| crystal | space group | case | functional | remark | substitution energy [eV] |
|---|---|---|---|---|---|
| Mg2 Si1 | Pnma | Ca on the Mg site (CaMg) (13-fold site), 1 in every 32 substituted | DFT-LDA | doubtful: it includes the strain energy of another functional's geometry | -1.24 |
| Al3 Ga2 N6 Sc1 | P3m1 | S on the N site (SN) (site 4 of 6), 1 in every 18 substituted | OFR2 | doubtful: it includes the strain energy of another functional's geometry | 2.70 |
| NbWMoS6 | P3m1 | Sb substituting for S (site 1 of 6), 1 in 24 | vdW-DF2 | doubtful: it includes the strain energy of another functional's geometry | 2.85 |
| Ga1 Pt4 Zn3 | C2/m | Tl on the Ga site (TlGa), 1 in every 4 substituted | r2SCAN+D3(BJ) | - | 2.03 |
| C4 Si2 Ti5 W1 | P3m1 | Bi on the Si site (BiSi) (next to 6 Ti), 1 in every 8 substituted | DFT (r2SCAN) | - | 1.35 |
| paramontroseite VO<sub>2</sub> | - | Ca on the vanadium site (Ca<sub>V</sub>), 1 in every 8 substituted | DFT (r2SCAN) | - | -0.33 |
| Si1 Sn1 | Cm | Al on the Sn site (AlSn) (site 5 of 5), 1 in every 15 substituted | PET-OMat-S (machine-learned potential) | - | 0.10 |
| Fe1 Hf3 Pt12 | P4/mmm | Ta on the Hf site (TaHf) (site 1 of 2), 1 in every 6 substituted | DFT (PBEsol) | - | 1.66 |
| Sn5Ge4Si3 | P3m1 | Mn substituting for Si (next to 3 Ge and 1 Sn), 1 in 9 | DFT (PBEsol) | doubtful | 1.32 |
| gamma-Ti<sub>3</sub>O<sub>5</sub> | - | S on the O site (SO) (site 1 of 3), 1 in every 20 substituted | OFR2 | doubtful: it includes the strain energy of another functional's geometry | 4.05 |
| Zn2SiF8 | C2/m | S substituting for F (2-fold site), 1 in 24 | hybrid DFT (HSE06) | doubtful: it includes the strain energy of another functional's geometry | 5.40 |
| SrAl2Ge2O8 | P-3 | S substituting for O (2-fold site), 1 in 24 | DFT (r2SCAN) | - | 3.83 |
| Ge3 N1 Zr5 | P6<sub>3</sub>/mcm | C on the N site (CN), 1 in every 4 substituted | DFT (r2SCAN) | - | 1.89 |
| Al5P4Sb | Cm | Zn substituting for Al (site 5 of 5), 1 in 25 | r2SCAN+rVV10 | - | 0.66 |
| GaAlCl4 | P21/c | O substituting for Cl (site 2 of 4), 1 in 16 | hybrid DFT (HSE06) | doubtful: it includes the strain energy of another functional's geometry | -0.11 |
| stannite-type Cu<sub>2</sub>ZnGeTe<sub>4</sub> | - | Ca on the Cu site (CaCu), 1 in every 10 substituted | DFT (r2SCAN) | doubtful | -1.82 |
| alpha-Ti<sub>3</sub>AlC<sub>2</sub> | - | Pb on the Ti site (PbTi) (6-fold site), 1 in every 24 substituted | BEEF-vdW | doubtful: it includes the strain energy of another functional's geometry | 8.67 |
| Ge3 S2 Se3 Sn2 | Cm | Ga on the Ge site (GaGe) (site 1 of 3), 1 in every 9 substituted | hybrid DFT (HSE06) | doubtful: it includes the strain energy of another functional's geometry | -0.21 |
| As1 Be2 P3 Sn2 | C2 | Ga on the Sn site (GaSn), 1 in every 8 substituted | DFT (PBEsol) | - | -0.03 |
| Ta<sub>3</sub>AlC<sub>2</sub> MAX phase | - | Zr on the Ta site (ZrTa) (3-fold site), 1 in every 24 substituted | DFT (r2SCAN) | - | -0.32 |
| Al2 Co1 La1 Mg1 | P4/mmm | Cu on the Co site (CuCo), 1 in every 8 substituted | hybrid DFT (HSE06) | - | 0.69 |
| alpha-Zn<sub>3</sub>P<sub>2</sub> | P4<sub>2</sub>/nmc | Se on the Zn site (SeZn) (site 3 of 3), 1 in every 24 substituted | DFT-LDA | doubtful: it includes the strain energy of another functional's geometry | 1.18 |
| Ag2CO3 | P-6 | Al substituting for C (site 1 of 3), 1 in 6 | hybrid DFT (HSE06) | doubtful: it includes the strain energy of another functional's geometry | -0.59 |
| Mg2 Rh1 Zr1 | F-43m | Cd on the Mg site (CdMg) (next to 4 Mg and 4 Zr), 1 in every 16 substituted | hybrid DFT (HSE06) | - | -0.27 |
| Cu2Al3 | P-3m1 | Sb substituting for Al (6-fold site), 1 in 18 | vdW-DF-cx | doubtful | 1.56 |
| Sc2CrPt9 | P4/mmm | Ta substituting for Sc, 1 in 4 | PET-OMat-S (machine-learned potential) | - | 1.03 |
| Al5 As4 In2 P3 | R3m | Si on the P site (SiP) (next to 4 Al), 1 in every 9 substituted | PET-OMat-S+D3(BJ) (machine-learned potential) | - | 2.09 |
| Au5Sn | R32 | In substituting for Sn, 1 in 4 | OFR2 | doubtful: it includes the strain energy of another functional's geometry | -0.38 |
| Pb4 S1 Se3 | Cmmm | Te on the Se site (TeSe) (site 1 of 2), 1 in every 12 substituted | hybrid DFT (HSE06) | - | 0.50 |
| Mg4 Pd2 Sr1 | P4<sub>2</sub>/mnm | Ni on the Pd site (NiPd), 1 in every 8 substituted | optPBE-vdW | - | 1.34 |
| Ti | P6/mmm | Al substituting for Ti (14-fold site), 1 in 36 | MACE-MPA-0 (machine-learned potential) | - | -0.96 |
| Al7 As3 P2 Sb2 | R3m | Si on the P site (SiP) (site 2 of 2), 1 in every 8 substituted | optPBE-vdW | doubtful: it includes the strain energy of another functional's geometry | 1.62 |